Task: estimate the LAK ΔSCF on r2SCAN geometries result for an In atom (with a share of the trapped electrons; neighbours O at 2.07, 2.10 and 2.36 Å; nearest metal In at 2.93 Å; 1.79 Å from the defect) at an O vacancy holding one H (charge -1; as H on metal; the missing O was bonded to 2 In and 1 Zn; nearest metals In at 1.8 Å, In at 1.8 Å, Zn at 2.0 Å, Ga at 3.0 Å and Ga at 3.4 Å) in amorphous InGaZnO4 (cooled at 3 K/ps) (remark: not checked against measurements; a learned potential made the glass; metals trap two of the electrons, and in HSE06 such forms are almost never as stable as charge +1; without the cell's charged background, about 0.2 eV higher per unit of positive charge).
Answer: ΔEB(In 3d) with respect to the pristine-film In average -0.49 eV